| crystal | space group | method | optical absorption per unit volume of a small spherical particle in water between 400 and 700 nm [μm²/μm³] | optical absorption per unit volume of a small spherical particle in water between 700 and 1350 nm [μm²/μm³] |
|---|---|---|---|---|
| NiPt₃Si₄ | P2₁/m | r²SCAN | 11 | 8.1 |